Computed values

* Ti-doped antipolar orthorhombic Pbca ZrO2 with 6.25% of the cation sites occupied by Ti, zero stress, one Zr30Ti2O64 special quasirandom structure (SQS): r2SCAN+rVV10 (remark: not checked against measurements) shortest cell edge in the pseudocubic setting 5.011 Å, intermediate pseudocubic lattice constant 5.067 Å, largest of the three pseudocubic cell lengths 5.242 Å